Simulation summary

Zn2BeTe3 in Imm2 by LDA (remark: doubtful: it includes the strain energy of another functional's geometry) -> enthalpy of formation -0.36 eV atom⁻¹
Ga2Ca3P4 in C2/c by r2SCAN -> enthalpy of formation -1.04 eV atom⁻¹
CrTiN in P4/nmm by MS1 (remark: doubtful: it includes the strain energy of another functional's geometry) -> enthalpy of formation -1.07 eV atom⁻¹
Ta3VW4 in P4/mmm by r2SCAN+D3(BJ)-ATM+SOC (remark: doubtful: it includes the strain energy of another functional's geometry) -> enthalpy of formation -0.07 eV atom⁻¹
Pd3PtTe8 in C2/m by rev-vdW-DF2 -> enthalpy of formation -0.31 eV atom⁻¹
V2NAs in P63/mmc by OFR2 (remark: doubtful: it includes the strain energy of another functional's geometry) -> enthalpy of formation -0.88 eV atom⁻¹
Hf12CoPt3 in Fm-3 by MACE-MPA-0 (machine-learned potential) -> enthalpy of formation -0.37 eV atom⁻¹
CdAg2GeSe3Te in Amm2 by PET-OMAD-S (machine-learned potential) -> enthalpy of formation -0.18 eV atom⁻¹
MoNiB2 in Pnma by HSE06 (remark: doubtful: it includes the strain energy of another functional's geometry) -> enthalpy of formation -0.39 eV atom⁻¹
SrCa5Pt3Li3 in Cm by PBEsol -> enthalpy of formation -0.45 eV atom⁻¹
WNbHfC3 in P3m1 by PET-MAD-S 1.6 (machine-learned potential) -> enthalpy of formation -0.58 eV atom⁻¹
hexagonal Ga2S3 by PBEsol -> enthalpy of formation -0.70 eV atom⁻¹; vs experimental value: Ga2S3 (Cc): formation enthalpy = -122.8 kcal/mol (298 K)
Co2VSiGe in Cmcm by HSE06 (remark: doubtful: the cells may be in different spin or electronic states, so their differences needn't come from the stated change) -> enthalpy of formation -0.13 eV atom⁻¹
HgCdPdK2Cl8 in Cm by HSE06 -> enthalpy of formation -1.24 eV atom⁻¹
CuSc4Mg3 in P4/mmm by MACE-MPA-0 (machine-learned potential) -> enthalpy of formation -0.08 eV atom⁻¹
rhombohedral BiBaO3 by HSE06 -> enthalpy of formation -1.84 eV atom⁻¹